Simulation summary

crystal; case; theory; remark; O 1s binding energy shift in the initial-state approximation, relative to the O mean in the pristine film [eV]; change in the atom's initial-state O 1s binding energy on introducing the defect [eV]
amorphous InGaZnO4 (cooled at 270 K/ps); "O atom (bonded to 3 Ga; 2.77 Å from the defect) at an O vacancy (charge +2; the missing O was bonded to 1 In and 2 Ga; nearest metals Ga at 2.1 Å, In at 2.2 Å, Ga at 2.4 Å, Zn at 3.0 Å and Ga at 3.0 Å)"; r²SCAN; "not checked against measurements; a learned potential made the glass; includes a lasting rearrangement of the glass; without the cell's charged background, about 0.2 eV higher per unit of positive charge; with the core hole its sign may differ"; 0.48; 0.14